Simulation summary

When a (100)-oriented MgYbGe surface (space group Pnma) (10.8 Å film) is calculated with HSE06 (remark: doubtful: this k-mesh is coarse for a metal), the work function Φ is 1.98 eV.
When a Hf atom occupying a Zr lattice site in RhZr$_{4}$Ge (space group I422) (1 in 16) is calculated with r²SCAN+SOC, the average DOS within approximately ±0.4 eV of the Fermi level is 0.931 states/eV per atom.